Task: estimate the rev-vdW-DF2//r2SCAN+rVV10 result for the reaction [C5H8O2]H* + RuO4 → [C5H8O2]ORuO2(OH)* at a full inhibitor layer of pivalic acid (bound by tBuCOOH + OH* → C5H9O2* + H2O; 2.8 per nm²), less one molecule per cell, on amorphous SiO2 with 4.1 OH per nm² (1.45 nm² cell) (remark: not checked against measurements; one patch of a glass that a learned potential made; the slab has a lower form).
Answer: transition-state level, with the zero of energy at the separated reactants 0.91 eV, energy barrier with respect to the adsorbed state 1.37 eV and adsorbed-product state energy with respect to the isolated reactants -1.06 eV

Task: estimate the r2SCAN+rVV10 result for the reaction Ru(PhEt)(Et-chd) → Ru(PhEt)* + Et-chd* (Ru(PhEt)(Et-chd) = (1-ethyl-1,4-cyclohexadiene)(ethylbenzene)ruthenium) at a full inhibitor layer of acetic acid (bound by AcOH → C2H3O2* + ½ H2; 7.6 per nm²), less one molecule per cell, on clean Ru(0001) (1.57 nm² surface unit cell) (remark: not checked against measurements; a surface atom is drawn up, over an unknown barrier; from a constrained structure, not a true saddle).
Answer: transition-state level, with the zero of energy at the separated reactants 7.09 eV, energy barrier with respect to the adsorbed state 7.68 eV and shift of the transition-state energy by the inhibitor, inhibited less uninhibited surface, each at its best site 9.20 eV

Q: What does optB88-vdW//r2SCAN+rVV10 give for the reaction Ru(tmm)(CO)3 → Ru(tmm)(CO)2* + CO (Ru(tmm)(CO)3 = tricarbonyl(trimethylenemethane)ruthenium) at a full inhibitor layer of (dimethylamino)trimethylsilane (bound by SiMe3(NMe2) + H* → SiC3H9* + C2H7N; 2.7 per nm²), less one molecule per cell, on a-Al₂O₃ with a surface OH coverage of 7.2 per nm² (1.11 nm² surface unit cell) (remark: not checked against measurements; one patch of a glass that a learned potential made; the slab has a lower form)?
A: The transition-state level, with the zero of energy at the separated reactants is 0.74 eV, the energy barrier with respect to the adsorbed state is 1.69 eV, the shift of the transition-state energy by the inhibitor, inhibited less uninhibited surface, each at its best site is 0.17 eV, the adsorbed-product state energy with respect to the isolated reactants is 0.73 eV and the ΔE_rxn (separated reactants → separated products) is 0.86 eV.

Q: What does r2SCAN+rVV10 give for the reaction Si(nBu)(OH)3 → C4H11O3Si* + H* (by C-H scission; Si(nBu)(OH)3 = butyltrihydroxysilane) on clean W(110) (1.13 nm² surface unit cell) (remark: this method missed its lab check on barriers; crowded by its periodic images)?
A: The transition-state level, with the zero of energy at the separated reactants is -1.36 eV.

Q: What does ωB97M-V//r2SCAN+rVV10 give for the reaction [C5H7O2]* + Mo(NtBu)2(NMe2)2 → NMe2* + [C5H7O2]Mo(NtBu)2(NMe2) (Mo(NtBu)2(NMe2)2 = bis(tert-butylimido)bis(dimethylamido)molybdenum) at a full inhibitor layer of acetylacetone (enol) (bound by Hacac + NH2* → C5H7O2* + NH3; 3.4 per nm²) on amorphous Si₃N₄ with surface densities of 4.3 NH₂ and 4.3 NH per nm² (1.16 nm² surface unit cell) (remark: not checked against measurements; from a constrained structure, not a true saddle; its edge-sharing tetrahedra may be unusually reactive; one patch of a glass that a learned potential made; the slab has a lower form)?
A: The transition-state level, with the zero of energy at the separated reactants is 4.50 eV.